| Formula | Symmetry | Case | Method | Remark | Result |
|---|---|---|---|---|---|
| HBr-adsorbed rutile TiO2(110) (surface density 5.2 HBr nm⁻², no preadsorbed species) | - | reaction HBr(g) → HBr(surface, split or whole), 1.15 nm² cell | r2SCAN+rVV10 | not checked against measurements; sensitive to the slab's thickness | ΔEr averaged over coverage from 0 to this value -0.99 eV; mean ΔE_rxn from 3.5 nm⁻² up to this coverage -0.25 eV |
| CF3COOH on amorphous SiO2 (4.1 F per nm²) | - | coverage 0.69 per nm², intact | HSE06-D3//r2SCAN+rVV10 | not checked against measurements; one small patch, and a learned potential made the glass; the surface is metastable, as it has a lower form | electronic adsorption energy ΔE_ads, exothermic negative -0.52 eV |
| bare GaN(10-10) slab | - | etch step Br2(g) → Br (on 1 Ga) + Br (on 1 N) (Br2 breaking its Br-Br bond), 0.99 nm² cell | r2SCAN+rVV10 | not checked against measurements | energy change on adsorption of the intact reactant (negative if bound) -1.35 eV; product energy relative to the separated reactants -2.14 eV |
| α-Al2O3 | - | native O interstitial (O_i), charge -1, spin 1/2, about C2 symmetry | r2SCAN on HSE06 geometries | this charge is never the stable one | N↑ − N↓ summed over all Al atoms -0.01 electrons; N↑ − N↓ summed over all O atoms 1.02 electrons |
| clean W(110) surface | - | reaction Mo(NMe2)4 → C8H23MoN4* + H* (by C-H scission; Mo(NMe2)4 = tetrakis(dimethylamido)molybdenum), 1.13 nm² cell | RPBE//r2SCAN+rVV10 | r2SCAN+rVV10 missed its lab check on barriers; other bonds change too | transition-state energy relative to the separated reactants -0.19 eV |
| gas-phase dissociative ionization e⁻ + SiBr(OMe) → SiBr + OCH3⁺ (rearranged) + 2 e⁻ | - | - | B2GP-PLYP-D3(BJ)//ωB97X-D3(BJ) | not checked against measurements | minimum energy thermochemically required for the reaction at 0 K 11.92 eV |
| bare Rh(111) | - | surface Rh atom (bonded to 9 Rh, and to C and Co of the adsorbate; 0.1 Å above the adsorbate-free surface's top heavy atom) beside the adsorbed product of the step CoCp(CO)2 → Co(C5H5)(CO)* + CO*, coverage 1.01 per nm² | r2SCAN ΔSCF on r2SCAN+rVV10 geometries | its lab check passed, but had no case like this; the product may have lower forms | Rh 3d5/2 BE (vs. EF, one-point calibration to experiment) 307.05 eV; Rh 3d5/2 core-level shift with respect to the substrate line -0.17 eV; initial-state component of the Rh 3d5/2 binding energy shift with respect to the substrate line -0.34 eV; final-state (screening) contribution to the Rh 3d5/2 binding energy shift from the substrate line 0.17 eV |
| nitrogen-containing SiO2 on the (001) surface of silicon | - | Si atom (bonded to 1 O at 1.68 Å and 3 Si at 2.32 to 2.36 Å; 1.2 Å into the Si from the interface) in a stack | r2SCAN ΔSCF on HSE06 geometries | atoms' shifts narrowly missed their lab check; one small model of the interface; the frozen core made Si's shifts 12% too large in test molecules | ΔEB(Si 2p) referenced to the average line position inside the silicon 0.80 eV |
| amorphous InGaZnO4 | - | metal with a share of the trapped electrons at interstitial H (charge -1; with two electrons trapped on metals) | LAK ΔSCF on r2SCAN geometries | not checked against measurements; a learned potential made the glass; without the cell's charged background, about 0.2 eV higher per unit of positive charge; some sites may ionize in a larger cell; some sites aren't minima in HSE06; most sites include a lasting rearrangement of the glass; most sites are probably less stable than at charge +1 | In 3d core-level shift (CLS) averaged over 67 In sites and referenced to the mean In binding energy in the defect-free film -0.46 eV; ΔEB(In 3d) relative to the In average in the defect-free film (minimum of 67 In sites) -1.15 eV; maximum ΔEB(In 3d) over 67 In-occupied sites, referenced to the mean for In in the defect-free film 0.40 eV; In 3d ⟨ΔEb⟩ over the 3 sites with bonds to 2 O (zero at the mean In binding energy of the film without defects) -0.38 eV; In 3d ⟨ΔEb⟩ over the 18 sites with bonds to 3 O (zero at the mean In binding energy of the film without defects) -0.34 eV; In 3d ⟨ΔEb⟩ over the 32 sites with bonds to 4 O (zero at the mean In binding energy of the film without defects) -0.53 eV |
| vacant O site near the boundary between non-crystalline SiO2 and non-crystalline InGaZnO4 | - | 1.2 Å into the amorphous InGaZnO4 from interface 2, total charge +2, reaction: H in the O vacancy + H on a nearby anion → the vacancy + H2 | HSE06 | one path at one site in one model; the bonds that change differ from those named; an end point may not be fully relaxed; may include a change elsewhere in the stack; the path dips below its end; the reactants have a lower arrangement; not checked against measurements | total-energy change from initial to final state 0.15 eV |
| amorphous Si3N4 with 4.3 NH2 and 4.3 NH per nm² | - | reaction [C6H5S]* + MoCl5 → Cl* + [C6H5S]MoCl4 at a full inhibitor layer of benzenethiol (bound by PhSH + NH2* → C6H5S* + NH3; 3.4 per nm²), 1.16 nm² cell, gas at 10 Pa | transition-state theory on HSE06-D3(BJ)//r2SCAN+rVV10 | not checked against measurements; from a constrained structure, not a true saddle; its edge-sharing tetrahedra may be unusually reactive; one patch of a glass that a learned potential made; the slab has a lower form; with estimated vibrations | activation energy for reaction out of the adsorbed state from the Arrhenius equation at 400 °C 1.32 eV; log10[k(400 °C)/s⁻¹] for the adsorbed precursor state reacting 0.8; log10 of the reverse rate constant in s⁻¹ at 400 °C -1.1; log10 γ (γ = reaction probability per collision) at 400 °C -12.1 |
| cubic HfN | Fm-3m | vacancy-mediated Si diffusion, on N's site, paired with a vacancy of N | HSE06 on r2SCAN geometries | not checked against measurements; a hybrid on so coarse a k-mesh is unreliable in a metal; activation energies built on it missed their lab check | Em (3D) 3.60 eV; maximum saddle-point energy of the dopant-moving jumps, with the lowest dopant–vacancy pair as zero 3.60 eV |
| SiClF2 adsorbed on Si-terminated IrSi(011) (axes b < a < c) | - | - | r2SCAN+rVV10//rev-vdW-DF2 | the same calculation in rev-vdW-DF2 missed its lab check; some starts fell apart, so it may be short-lived | ΔEf [HF(g)/SiH4(g)/HCl(g)/H2(g) reference] -5.22 eV |
| amorphous phase of In-Ga-Zn-O with 2:1:1 cation stoichiometry | - | In atom (bonded to 6 O; 3.38 Å from the defect) at an O vacancy holding one H (charge +1; as H on metal; the missing O was bonded to 1 In, 1 Ga and 2 Zn; nearest metals In at 1.9 Å, Zn at 2.0 Å, Zn at 2.1 Å, Ga at 2.2 Å and Ga at 3.6 Å) | r²SCAN | such values missed their lab check, which had only other elements; a learned potential made the glass; the sign means little, as η is near 1 | ¹¹⁵In quadrupolar coupling constant C_Q 126 MHz; asymmetry ηQ of the quadrupole coupling tensor 0.91 |
| gaseous cyclo[C(CHCH3)CHCHCHCH] | - | 10 Pa in 100 Pa of N2 | unimolecular rate theory on PBE0-D3(BJ) | the same calculation in ωB97M-V missed its lab check on main-group rates; faster routes may be missing | log10 of the upper limit to the total single-step unimolecular decomposition rate in s⁻¹ at 100 °C -28.2; log10 of the upper limit to the total single-step unimolecular decomposition rate in s⁻¹ at 200 °C -18.7; log10 of the upper limit to the total single-step unimolecular decomposition rate in s⁻¹ at 300 °C -12.5; log10 of the upper limit to the total single-step unimolecular decomposition rate in s⁻¹ at 400 °C -8.1; conservative (lower-bound) decomposition temperature, total one-step unimolecular rate of 0.01 s⁻¹ 615 °C |
| clean Mo(110) surface | - | inhibitor layer of (dimethylamino)dimethyl(octyl)silane (bound by SiMe2(nOct)(NMe2) → SiC12H28N* + ½ H2), 1.54 nm² cell | RPBE//r2SCAN+rVV10 | r2SCAN+rVV10 missed its lab check on layers' densities and losses | reaction energy per newly adsorbed molecule as the surface density rises from 0 to 0.7 molecules/nm² 0.78 eV; reaction energy per newly adsorbed molecule as the surface density rises from 0.7 to 1.3 molecules/nm² 1.96 eV; reaction energy per newly adsorbed molecule as the surface density rises from 1.3 to 2 molecules/nm² 0.60 eV; reaction energy per newly adsorbed molecule as the surface density rises from 2 to 2.6 molecules/nm² 3.52 eV; reaction energy per newly adsorbed molecule as the surface density rises from 2.6 to 3.3 molecules/nm² 6.77 eV |
| α-AlF3(01-12), five-coordinated site | - | reaction Al* + 3 F* + SiI4(g) → Al vacancy + AlF2I(g) + SiFI3(g) at a top Al atom (originally bonded to 5 F), 1.92 nm² cell | RPBE//r2SCAN+rVV10 | r2SCAN+rVV10 missed its lab check on which materials etch | overall reaction energy per atom removed 3.03 eV |
| gaseous BH3 | - | - | PBE0-D3(BJ) | - | magnitude of the dipole moment 0.00 D; HOMO level -9.92 eV; calculated ε_LUMO − ε_HOMO 7.94 eV; zero-point vibrational energy (ZPVE) 68.6 kJ/mol; entropy at 298 K and standard pressure 188 J/(mol K); harmonic IR peak position of the most intense band 2695 1/cm |
| HfCl4(s) → HfCl4(g) | - | chain structure, space group P2/c, 2 formula units per primitive cell | rev-vdW-DF2 | this method missed its lab check on differences between like compounds; probably too high, as the crystal has no thermal expansion or disorder | solid-to-vapor entropy change at 1 bar and 298 K 189 J/(mol K) |
| Al vacancy on Al-terminated D513 Ni2Al3(0001) | - | ideal cut, lowest-energy termination | PBEsol | not checked against measurements; this ideal face wouldn't be stable in equilibrium | effective formation energy with chemical potentials set by the stoichiometric bulk crystal at 300 °C 1.61 eV |
| wz-GaN:Mg,Si with 8.33% Mg and 8.33% Si as percentages of all cation sites | - | stress-free, one quasi-random Ga40Mg4Si4N48 cell, single domain | PBEsol | the same calculation in r2SCAN+rVV10 missed its lab check | piezoelectric strain coefficient d33 3.0 pm/V; piezoelectric strain coefficient d31 -1.6 pm/V; piezoelectric strain coefficient d15 -3.4 pm/V; effective piezoelectric coefficient d33,f of a clamped film along c 2.18 pm/V |
| Ru(0001) with a quarter monolayer of atomic oxygen adsorbed at hcp hollows in a (2×2) arrangement | - | C atom (in CH3Al; bonded to 3 H and Al) of reacted AlHMe2 (split into CH4Al (on O and Ru) and CH3 (on Ru)), coverage 0.99 per nm² | PBEsol ΔSCF on r2SCAN+rVV10 geometries | its lab check passed, but had no case like this; other products may be lower; the hole is probably overscreened in this small cell | C 1s BE (vs. EF, one-point calibration to experiment) 283.82 eV |
| Al-site Zn at the [001] symmetric tilt Σ5 (210) boundary in the L1₂ intermetallic Al3Sc | - | one solute atom per 1.12 nm² | RPBE | not checked against measurements | segregation energy at the most stable site, relative to a substitutional site in bulk Al3Sc (negative = favorable segregation) -0.23 eV |
| (-111)-oriented monoclinic HfO2 after surface hydroxylation (2.3 × 10¹⁴ terminal and 2.3 × 10¹⁴ bridging OH groups/cm²) | - | surface Hf atom (bonded to 6 O, and to O of the adsorbate; 1.8 Å below the adsorbate-free surface's top heavy atom) beside intact adsorbed CF3COOH, coverage 0.76 per nm² | HSE06 ΔSCF on r2SCAN+rVV10 geometries | its lab check passed, but had no case like this; its calibration, in a metal, may not carry over; at best metastable, as a reacted form is lower; a bond of the surface opens; less sure for a transition metal in a compound | hafnium 4f7/2 ionisation energy referred to the adsorbate-free surface's vacuum level after calibration against a single measured line 21.53 eV |